DFT results

formula & functional & remark & n-type Schottky barrier height [eV] & p-type Schottky barrier height [eV] \\
\hline
NiSi$_{3}$P$_{4}$ (102) covered by CoSi$_{2}$ (110) & r2SCAN+rVV10 with HSE06 band edges & this method failed a lab check: a barrier's change between two metals on one substrate & 0.44 & 0.47 \\